Computed values

## orthorhombic Al$_{4}$Sb$_{3}$Se in No. 65, lattice parameters set to Sc$_{4}$Sb$_{3}$Se values
WC results
computed band gap: 0.00 eV

## tetragonal Rh$_{3}$IrAl$_{4}$ in No. 123
HSE06 results
density of states within about 0.2 eV of the Fermi level: 0.161 states/eV per atom